Calculated properties

harmonic transition-state theory on optB88-vdW//rev-vdW-DF2 gives MoO$_2$I$_2$* dissociation to MoOI$_2$* + O* on NH/Mo(110) with 10.7 NH species/nm² (1.12 nm² of surface per periodic cell) (remark: the same calculation in rev-vdW-DF2 missed its lab check on clean surfaces' barriers; the layer rearranges into a higher form than its reference, and a lower one may exist; the saddle has no imaginary mode on a rigid slab; may be too fast, as any rise to the separated fragments isn't counted) a log10 of the forward rate constant in s⁻¹ at 200 °C of 8.9, a log10 of the forward rate constant in s⁻¹ at 300 °C of 9.4 and a log10 of the forward rate constant in s⁻¹ at 400 °C of 9.8.